## cubic Mg$_6$Si$_2$NF [Fm-3m, #225], -0.8% (111) biaxial strain
PBEsol results
elastic strain energy: 0.948 meV atom⁻¹
half-trace of the in-plane stress tensor (compression negative): -1.238 GPa

## triclinic SrPS$_4$ [P-1, #2]
HSE06 results
calculated energy gap: 3.05 eV

## tetragonal BaZnAsF [P4/nmm, #129]
evGW0@PBEsol results
calculated energy gap: 1.02 eV

## RbLiMoO4 [P31c], -0.5% biaxial strain in the (0001) plane
HSE06 results
ε$_⊥$ (normal to the (0001) plane): 0.269 %

## InBr [Fm-3m]
HSE06 results
ρ: 4.303 g/cm^3
⟨d$_{NN}$⟩: 3.349 Å
length of lattice vector a: 6.698 Å
mean distance d$_{avg}$ of the 6 nearest atoms from the Br site: 3.349 Å
observed: InBr (Cmcm): density = 4.98 g/cm³

## orthorhombic Mg$_5$TeSe$_4$ [Immm, #71], +1% (100) biaxial strain
HSE06 results
distance from Se to its farthest first-shell neighbor: 2.815 Å
ε$_⊥$ (normal to the (100) plane): -0.533 %

## monoclinic C$_{12}$H$_9$NOS$_2$ [P2$_1$/c, #14], external pressure of 1 GPa
rVV10 results
remark: doubtful: the cell isn't fully relaxed
directionally averaged hole effective mass (harmonic mean): 1.633 m0

## orthorhombic Mo$_4$Ir$_2$PtAg [Pmm2, #25]
PBEsol results
formation energy from the elements: -0.14 eV/atom